DFT results

Calculations on cleavage of Si(NH2)3-SiH3 at its Si-Si bond by the HF2⁻ anion in water, as a cluster model for silicon-rich nitride (3 further explicit waters, etchant at 1 mol/L, associative path) with ωB97M-V/C-PCM//B3LYP-D4 (remark: this method missed its lab check; the change with temperature is unreliable; probably overstates the barrier, as another protonated group would leave first; a lower path may exist) yield a log10 of the pseudo-first-order Eyring rate constant per bond in s⁻¹ at 80 °C and 1 mol/L etchant of 3.1. Calculations on the ligand-exchange pathway from GeCl3CH2CH3 + Zn(C2H5)2 to GeCl2(CH2CH3)2 + Zn(C2H5)Cl in the gas phase with transition-state theory with Eckart tunneling on PW6B95-D3(BJ)//ωB97X-D3(BJ) (remark: not checked against measurements) yield a common logarithm of the high-pressure limiting rate coefficient in cm³ molecule⁻¹ s⁻¹ at 100 °C of -25.1, a common logarithm of the high-pressure limiting rate coefficient in cm³ molecule⁻¹ s⁻¹ at 200 °C of -23.3, a common logarithm of the high-pressure limiting rate coefficient in cm³ molecule⁻¹ s⁻¹ at 300 °C of -22.1 and a common logarithm of the high-pressure limiting rate coefficient in cm³ molecule⁻¹ s⁻¹ at 400 °C of -21.2.